Q: What does HISS give for a Co_Ir center in IrTi2Si2 (P4/mbm, no. 127) (1 in 8)?
A: The density of states within about 0.4 eV of the Fermi energy is 0.263 states/eV per atom.

Task: estimate the r2SCAN result for Co4ZrMg (F-43m, no. 216).
Answer: density of states within about 0.4 eV of the Fermi energy 0.906 states/eV per atom, spin polarization ratio near the Fermi energy -48.42 % and maximum spin magnetic moment on a single atom 1.642 μB

Task: estimate the r2SCAN result for P substituting for S in YPd3S4 (Pm-3n) (1 in 16).
Answer: density of states within about 0.4 eV of the Fermi energy 0.259 states/eV per atom

Task: estimate the GAM result for a Cd_Pd center in Pd2LaGe (Pnma, no. 62) (1 in 16).
Answer: density of states within about 0.4 eV of the Fermi energy 0.534 states/eV per atom